Simulation summary

According to rev-vdW-DF2, BH$_{2}$Cl* on Cu(111) has a shortest bond from adsorbate B to surface Cu of 2.15 Å, a shortest bond from adsorbate Cl to surface Cu of 2.48 Å, a longest B-H bond length within the adsorbate of 1.25 Å and a B-Cl bond length within the adsorbate of 1.85 Å.